Computed values

crystal, space group, case, method, remark, surface energy per unit area [J/m^2]
copper germanide(311), Pm-3m, 4.4 Å slab, DFT (LDA), doubtful: it includes the strain energy of another functional's geometry, 1.3
SrPdSi(001), P213, 9.7 Å slab, DFT-PBEsol, -, 1.2
BaIn2Te4, I422, "(100) surface, 12.7 Å film", DFT-HSE06, -, 0.2
AgCd2AlS4, I-42m, "(100) surface, 11.5 Å film", DFT (LDA), doubtful: it includes the strain energy of another functional's geometry, 0.8
Na5GaGe2, P21/m, "(001) surface, 8.1 Å film", DFT-PBEsol, -, 0.3
MnNi5, P-62m, "(10-10) surface, 14.8 Å film", optB88-vdW, doubtful: it includes the strain energy of another functional's geometry, 2.9
Fe2Co2PtNi(11-20), P-3m1, 8.1 Å slab, r2SCAN+rVV10, doubtful: it includes the strain energy of another functional's geometry, 2.6
Cs2SiH6(110), Fm-3m, 11.8 Å slab, PET-MAD-S 1.6 (machine-learned potential), -, 0.2
HfZr2(10-10), P6/mmm, 4.3 Å slab, r2SCAN+D3(BJ)-ATM, -, 2.2
AgH3NBr(010), P21/m, 11.8 Å slab, DFT-r2SCAN, -, 0.1
KBaSb(110), F-43m, 11.5 Å slab, LAK, doubtful: it includes the strain energy of another functional's geometry, 0.4
GeSi3C3Sn(010), Amm2, 6.9 Å slab, DFT-r2SCAN, -, 1.6